First-principles data

| Crystal | Case | Functional | Remark | E_form (E_F = electrode Fermi level, μ referenced to molecular F₂ and O₂) [eV] |
|---|---|---|---|---|
| F on O's site in a stack of monoclinic HfO₂(010) between TiN(001) electrodes with 7.5 more O per nm² | distance to the outermost electrode plane 1.6 Å, interface 1, neighbours: 1 Hf, 1 Ti, sheet density 9.4×10¹³ cm⁻² | LAK | one site in one model; not checked against measurements | -1.17 |